tetragonal Zr2NbAu (space group P4/mmm) by r2SCAN (remark: doubtful) -> average Fermi velocity 3.927 10⁵ m/s
rhombohedral ordered Ge0.1Sn0.9 (space group R3m), biaxial ε_∥ = +3%, (0001) plane by HSE06 -> theoretical band gap 0.00 eV
monoclinic CdHgZnSe3 (space group Cm) by r2SCAN -> mean distance between the selenium site and the 4 closest atoms 2.597 Å
trigonal Nb6CN5 (space group P-31m) by rSCAN -> electronic density of states near the Fermi level (within about 0.4 eV) 0.283 states/eV per atom
tetragonal ordered In0.5Al0.5Zn (space group P4/mmm), in the InAlSn2 lattice by LDA -> theoretical band gap 0.00 eV
tetragonal Mg2YFe2 (space group I4/mmm) by HSE06 (remark: doubtful: the run may have ended in a false, metastable or unconverged electronic or spin state) -> lowest q = 0 optical phonon frequency ν_opt (minus sign if imaginary) -349.2 cm-1
rhombohedral Na2RuBr6 (space group R-3) by TM -> net magnetization 0.22 Bohr magnetons per atom
YMn2Cu (space group R3m) by AM05 -> electronic density of states near the Fermi level (within about 0.2 eV) 0.514 states/eV per atom, average Fermi velocity 1.809 10⁵ m/s